DFT results

[GGA-PBEsol] Mg2SnO4 in C2/m: effective mass of electrons = 0.29 m0
[r²SCAN+rVV10] MnC18N5H16O4 in P-1, +4.5% [001] uniaxial strain (remark: doubtful): effective mass of electrons = 3.02 m0
[GGA-PBEsol] Sc3Cu3SeS5 in P31m: effective mass of electrons = 0.70 m0
[HSE06 hybrid DFT] SiO2 in P6_322, uniaxial ε_[11-20] = -2.4%, ε_⊥ = 0: effective mass of electrons = 0.57 m0 [measured: SiO2 (amorphous): electron mass 0.5 m_e (film, tunnelling effective mass, thermally grown thin oxide, Fowler-Nordheim tunnelling)]
[GGA-PBEsol] CdBe2HgTe4 in I-42m: effective mass of electrons = 0.26 m0
[MVS] SrCaS2O8 in R-3, +0.8% [0001] uniaxial strain: effective mass of electrons = 0.50 m0
[r2SCAN meta-GGA] NaBiTi2O6 in C2/c (remark: doubtful): effective mass of electrons = 2.74 m0
[TASK] LaBaO2Br in I4mm: effective mass of electrons = 2.47 m0
[SCC-DFTB+LJ (tight binding)] n-butane (C4H10), P = 2 GPa (remark: doubtful): effective mass of electrons = 1.06 m0
[rev-vdW-DF2] Cd4GeSiO8 in P2/m, +2.4% (010) biaxial strain, out-of-plane dimension fixed: effective mass of electrons = 0.12 m0
[N12] Ca2BiInS5 in Cmc2_1: effective mass of electrons = 0.31 m0
[GGA-PBEsol] SrCaPb in Pnma, +1.2% shear strain between [010] and [001] (remark: doubtful: the gap is so narrow that the bands may be inverted): effective mass of electrons = 0.14 m0
[GGA-PBEsol] Cs2PbCl4 in C2/m (remark: doubtful): effective mass of electrons = 0.80 m0
[r²SCAN+rVV10] ZrMo2O8 in P-3m1, uniaxial ε_[11-20] = +2%, ε_⊥ = 0: effective mass of electrons = 0.86 m0
[GGA-PBEsol] Al2PbZrO6 in R3: effective mass of electrons = 1.91 m0
[rVV10] C2N2O6S2 in C2/c: effective mass of electrons = 3.10 m0